At the MVS level, intermetallic NpPd5Al2 in I4/mmm (remark: not the ground state) shows a computed band gap of 0.00 eV. In the lab, it shows a band gap of 0 eV (ZrNi2Al5 type, a metal, no gap).
At the DFT-r2SCAN level, Au2Ag3 in P2/m shows a shortest distance from Au to another atom of 2.887 Å.
According to OFR2, intermetallic LaAgPb in P63mc has a volume of 26.6 Å³ per atom.
At the DFT-PBEsol level, the scandium arsenide Sc3As4 in I-43d shows an energy of formation of -0.97 eV per atom.
According to r²SCAN+D3(BJ), Sn2PSe2 in R-3m has a density of states within about 0.2 eV of the Fermi level of 0.220 states/eV per atom.
At the HISS level, the strontium iridium oxide Sr6IrO in P-31m shows a volume of 40.5 Å³ per atom.
At the DFT-PBEsol level, intermetallic TiTaNi5Pt in Pmm2 shows an elastic Debye temperature of 368.3 K.
At the rSCAN level, intermetallic AuIn in P4/mmm shows a volume of 20.7 Å³ per atom.
According to DFT-PBEsol, Ti5Al2C3 MAX phase (ε_[11-20] = -1%, uniaxial) has a density of states within about 0.2 eV of the Fermi level of 0.334 states/eV per atom, an energy relative to the unstrained cell of 1.309 meV/atom and a uniaxial stress, positive in tension of -3.285 GPa.
According to AM05, intermetallic CrMnPt4Al2 in P4mm (remark: doubtful: it includes the strain energy of another functional's geometry) has an energy of formation of -0.62 eV per atom.
According to r²SCAN+D3(BJ), skippenite (Bi2Se2Te) in R-3m (+3% biaxial strain in the (11-20) plane) (remark: doubtful) has a hole mass (harmonic mean over directions) of 0.369 m_e.
At the HSE12s level, the silver platinum boride AgPtB in P-3m1 (ε_[11-20] = -3%, uniaxial) (remark: doubtful: the cells may differ in a second way, such as a distortion that only some of them made, so their differences needn't come from the stated change) shows a density of states within about 0.4 eV of the Fermi level of 0.311 states/eV per atom.
According to DFT-HSE06, RbCaSbBr6 in P312 has a computed smallest direct gap of 3.889 eV, a shear modulus (Hill average) of 4.38 GPa, a Young's modulus (Hill average) of 11.59 GPa, an elastic constant C11 of 22.40 GPa, an elastic constant C12 of 12.40 GPa and an elastic constant C13 of 7.33 GPa.
At the DFT-HSE06 level, CdSbSe2Cl in C2/m shows a mean distance from the Se site to its first shell of neighbours of 2.845 Å.
According to SCAN+rVV10, Lu2TeS in R-3m has a computed band gap of 0.00 eV.
At the v2-sregTM level, HgGeS in P3m1 shows an onset of strong absorption (10 per μm) of 1.413 eV, a reflectance at 589 nm of 39.03 %, a refractive index at 589 nm of 3.554, an extinction coefficient at 589 nm of 1.606, a refractive index at 193 nm of 1.464 and an extinction coefficient at 193 nm of 2.121.